Calculated properties

DFT-r2SCAN run on (110) YAgSe2 surface in P-42_1m, half a layer of Ag termination above Se, from the bulk band edges finished: EA = 4.24 eV
r2SCAN+rVV10 run on (100) MgHg3Te4 surface in P-43m, half a layer of Hg termination above 2 Te, from the bulk band edges finished: EA = 4.83 eV
r2SCAN+U run on (0001) α-ferric oxide surface in R-3c, Fe termination above 3 O, from the bulk band edges finished: EA = 2.93 eV [lab value: Fe2O3 (α, R-3c): electron affinity = 4.5 eV]
r2SCAN+rVV10 run on (001) Nb3Se5Cl7 surface in P2_1/m, Se termination above Nb, 2 Cl, 2 Cl and Cl, from the bulk band edges finished: EA = 4.89 eV
DFT-HSE06 run on (101) ottemannite tin sesquisulfide surface, Sn termination above half a layer of S and 2 S, from the bulk band edges finished: EA = 3.80 eV [lab value: Sn2S3 (Pnma): electron affinity = 3.56 eV (single crystal, 300 K, XPS and IPES)]
DFT-HSE06 run on (101) CuMg2V2O8 surface in P2_1/c, O (out of CuO2) termination above MgO, half a layer of O, V, O, CuO (out of CuO2), O, V, MgO and 2 O, from the bulk band edges finished: EA = 5.45 eV
DFT-HSE06 run on ZnAl2Se4 in I-4, (100) surface, ending in half a plane of Se over ZnAl2, from the bulk band edges finished: EA = 4.13 eV
DFT-HSE06 run on (10-10) BaIn2P2 surface in P6_3/mmc, In (out of InP) termination above P (out of InP) and Ba, from the bulk band edges finished: EA = 1.88 eV
DFT-HSE06 run on (0001) 3R-AgRhO2 surface, O termination above Rh, from the bulk band edges finished: EA = 6.08 eV
DFT-r2SCAN run on (100) Cd2ZnO3 surface in Imm2, Cd2ZnO3 termination above Cd2ZnO3, from the bulk band edges finished: EA = 5.56 eV
r2SCAN+rVV10 run on (10-11) BaCaAg2As2 surface in P-3m1, half a layer of Ca termination above Ag, from the bulk band edges finished: EA = 2.23 eV
r2SCAN+rVV10 run on (130) Al2Te2Se surface in Imm2, Al termination above Te, from the bulk band edges finished: EA = 4.27 eV
DFT-HSE06 run on (100) cubic strontium zirconate surface in Pm-3m, ZrO2 termination above SrO, from the bulk band edges finished: EA = 0.64 eV
DFT-r2SCAN run on (001) calcium molybdate surface in C2/m, 2 O termination above Ca, from the bulk band edges finished: EA = 3.02 eV
DFT-HSE06 run on Y2SiO4(CO3) in P-1, (100) slab, O termination above 2 O, from the bulk band edges finished: EA = 1.58 eV
DFT-r2SCAN run on CaIn2SnO6 in R3, (11-20) surface, ending in O over O, O and CaIn2Sn, from the bulk band edges finished: EA = 4.58 eV
r2SCAN+rVV10 run on (100) BaGaAlTe4 surface in P4/nbm, 2 Te termination above BaGaAl, from the bulk band edges finished: EA = 4.33 eV
DFT-HSE06 run on (110) Ba4HfTi3O12 surface in I4mm, half a layer of O termination above Ba2Ti2O2, from the bulk band edges finished: EA = 3.09 eV
DFT-HSE06 run on Sr2ZnWO6 in I4/m, (101) surface, ending in half a plane of Zn over O, from the bulk band edges finished: EA = 1.39 eV
r2SCAN+rVV10 run on (110) Hg2CdSeS2 surface in Cmc2_1, HgCdSeS termination above Hg2S2, from the bulk band edges finished: EA = 5.51 eV
DFT-HSE06 run on (110) BeCdSi2As4 surface in I-4, CdSiAs2 termination above As, from the bulk band edges finished: EA = 3.53 eV
DFT-HSE06 run on (001) SnSbBS4 surface in P2_1, SbS termination above BS, from the bulk band edges finished: EA = 3.46 eV
DFT-HSE06 run on (100) Mg3HgSe4 surface in Pmn2_1, Mg2Se2 termination above MgHgSe2, from the bulk band edges finished: EA = 3.96 eV
DFT-HSE06 run on Sr2PdIrO6 in C2/m, (31-1) surface, ending in O over O, O and Sr2PdIr, from the bulk band edges finished: EA = 4.49 eV
DFT-r2SCAN run on (100) anti-bixbyite zinc nitride surface, half a layer of Zn termination above half a layer of N, half a layer of N, half a layer of N, half a layer of Zn and 2 Zn, from the bulk band edges finished: EA = 4.05 eV
DFT-HSE06 run on (110) BaMg2Ti2O7 surface in Imm2, half a layer of Ba termination above O, from the bulk band edges finished: EA = 1.37 eV
r2SCAN+rVV10 run on CuSe2O5 in C2/c, (100) surface, ending in Se over 2 O, from the bulk band edges finished: EA = 4.34 eV
DFT-HSE06 run on (10-11) Ba3Y2WO9 surface in P-3m1, Y termination above 2 O, from the bulk band edges finished: EA = 0.59 eV
DFT-r2SCAN run on (10-10) β-silicon nitride surface, Si termination above N, from the bulk band edges finished: EA = 1.41 eV [lab value: Si3N4 (amorphous): electron affinity = 2.1 eV]
DFT-HSE06 run on Ag2AlBS4 in I-4, (102) surface, ending in 2 S over Ag2AlBS, from the bulk band edges finished: EA = 3.39 eV
DFT-HSE06 run on (001) NiV2Te2O10 surface in P-1, O termination above O and V, from the bulk band edges finished: EA = 4.02 eV
DFT-r2SCAN run on Mg2TaN3 in C2/c, (110) surface, ending in MgN over Mg, from the bulk band edges finished: EA = 2.27 eV